At the DFT (r2SCAN) level, an O atom (bonded to 1 In and 2 Ga; 3.76 Å from the defect) at an O vacancy (charge +2; the missing O was bonded to 1 In, 1 Ga and 1 Zn; nearest metals Zn at 2.0 Å, In at 2.3 Å, Ga at 2.9 Å, Zn at 3.2 Å and Ga at 3.3 Å) in InGaZnO4 (amorphous, low density, 4.75 g/cm³) (remark: such values missed their lab check; a learned potential made the glass) shows a quadrupole coupling C_Q of ¹⁷O of 4.39 MHz and a field-gradient asymmetry η of 0.30.
According to LAK on r2SCAN geometries, an O atom (bonded to 1 In and 3 Zn; 3.32 Å from the defect) at an O vacancy holding one H (charge +1; as H on metal; the missing O was bonded to 4 In; nearest metals In at 1.9 Å, In at 2.2 Å, In at 2.5 Å, Zn at 2.9 Å and In at 2.9 Å) in amorphous InZnO_x (In/Zn = 1/2) (remark: such values missed their lab check; a learned potential made the glass) has a quadrupole coupling C_Q of ¹⁷O of 3.50 MHz.
According to DFT (r2SCAN), an O atom (bonded to 2 Ga and 1 Zn; 2.97 Å from the defect) at an O vacancy (charge 0; the missing O was bonded to 1 Ga and 3 Zn; nearest metals Zn at 2.1 Å, Zn at 2.1 Å, Zn at 2.5 Å, Ga at 2.6 Å and Ga at 3.1 Å) in non-crystalline In–Ga–Zn oxide with [In]:[Ga]:[Zn] = 1:3:6 (remark: such values missed their lab check; a learned potential made the glass) has a quadrupole coupling C_Q of ¹⁷O of 4.30 MHz and a field-gradient asymmetry η of 0.66.
According to LAK on r2SCAN geometries, an O atom (bonded to 3 In and 1 Ga; 3.13 Å from the defect) at interstitial H (charge -1; as H on metal; nearest metals In at 1.8 Å, Ga at 2.1 Å, In at 2.3 Å, Ga at 3.3 Å and In at 3.4 Å) in amorphous InGaO_x (In/Ga = 1/1) (remark: such values missed their lab check; a learned potential made the glass; usually not the lowest form at this charge) has a quadrupole coupling C_Q of ¹⁷O of -2.51 MHz.
At the HSE06 on r2SCAN geometries level, an O atom (bonded to 2 In and 1 Ga; to 1 In, 1 Ga and 1 Zn without the defect; 3.09 Å from the defect) at interstitial H (charge -1; as a hydroxyl; nearest metals Zn at 2.5 Å, In at 2.7 Å, In at 2.8 Å, Ga at 2.9 Å and Zn at 2.9 Å) in non-crystalline In–Ga–Zn oxide with [In]:[Ga]:[Zn] = 2:2:1 (remark: such values missed their lab check; a learned potential made the glass; it may ionize in a larger cell; metals trap two of the electrons, and in HSE06 such forms are almost never as stable as charge +1; includes a lasting rearrangement of the glass; the sign means little, as η is near 1) shows a quadrupole coupling C_Q of ¹⁷O of -3.47 MHz.
At the HSE06 on r2SCAN geometries level, an O atom (bonded to 3 Ga; 3.16 Å from the defect) at an O vacancy (charge +2; the missing O was bonded to 3 Ga and 1 Zn; nearest metals Ga at 2.1 Å, Ga at 2.3 Å, Ga at 2.8 Å, Zn at 2.9 Å and Ga at 3.1 Å) in amorphous GaZnO_x (Ga/Zn = 5/1) (remark: such values missed their lab check; a learned potential made the glass; includes a lasting rearrangement of the glass) shows a quadrupole coupling C_Q of ¹⁷O of 5.49 MHz.
At the LAK on r2SCAN geometries level, an O atom (bonded to 3 In and 1 Zn; 3.94 Å from the defect) at interstitial H (charge +1; as a hydroxyl; nearest metals In at 2.5 Å, In at 2.7 Å, Zn at 2.7 Å, In at 2.9 Å and In at 3.1 Å) in non-crystalline In–Ga–Zn oxide with [In]:[Ga]:[Zn] = 10:1:1 (remark: such values missed their lab check; a learned potential made the glass) shows a quadrupole coupling C_Q of ¹⁷O of -2.30 MHz.
At the LAK on r2SCAN geometries level, an O atom (bonded to 2 In and 2 Zn; 2.88 Å from the defect) at an O vacancy (charge 0; the missing O was bonded to 1 In and 3 Zn; nearest metals Zn at 1.6 Å, Zn at 1.8 Å, In at 1.9 Å, Zn at 3.1 Å and Zn at 3.2 Å) in amorphous InZnO_x (In/Zn = 1/3) (remark: such values missed their lab check; a learned potential made the glass; it may ionize in a larger cell) shows a quadrupole coupling C_Q of ¹⁷O of -1.88 MHz.
According to HSE06 on r2SCAN geometries, an O atom (bonded to 2 In and 1 Zn; 3.13 Å from the defect) at an O vacancy holding one H (charge +1; as H on metal; the missing O was bonded to 2 Ga and 1 Zn; nearest metals Ga at 1.8 Å, Zn at 1.9 Å, Ga at 2.6 Å, Ga at 2.7 Å and Ga at 3.7 Å) in amorphous In-Ga-Zn oxide (In:Ga:Zn = 2:1:1) (remark: such values missed their lab check; a learned potential made the glass) has a quadrupole coupling C_Q of ¹⁷O of 4.57 MHz.
At the DFT (r2SCAN) level, an O atom (bonded to 2 In and 2 Zn; 3.70 Å from the defect) at an O vacancy (charge 0; the missing O was bonded to 1 In and 2 Ga; nearest metals Ga at 1.6 Å, Ga at 1.6 Å, In at 2.7 Å, Ga at 3.2 Å and Zn at 3.3 Å) in amorphous In-Ga-Zn oxide (In:Ga:Zn = 2:1:2) (remark: such values missed their lab check; a learned potential made the glass) shows a quadrupole coupling C_Q of ¹⁷O of -3.26 MHz and a field-gradient asymmetry η of 0.74.
At the LAK on r2SCAN geometries level, an O atom (bonded to 1 In and 2 Ga at 1.85 to 2.12 Å) in non-crystalline In–Ga–Zn oxide with [In]:[Ga]:[Zn] = 2:3:1 (defect-free quenched configuration #1) (remark: such values missed their lab check; a learned potential made the glass) shows a quadrupole coupling C_Q of ¹⁷O of 4.30 MHz.
At the HSE06 on r2SCAN geometries level, an O atom (bonded to 3 Ga at 1.85 to 1.98 Å) in Ga2O3 in the amorphous state (defect-free quenched configuration #2) (remark: such values missed their lab check; a learned potential made the glass) shows a quadrupole coupling C_Q of ¹⁷O of 4.02 MHz.